F substituting for O in a stack of amorphous Al2O3 sandwiched between TaN(001) electrodes, 2.0 Å from the electrode's outer plane at interface 1, at a site bonded to 2 Al + 1 Ta, 8.0×10¹³ per cm²
functional: PBEsol
remark: one site in one model; not checked against measurements
defect formation energy at the electrode Fermi level, referenced to F2 and O2 molecules: 0.95 eV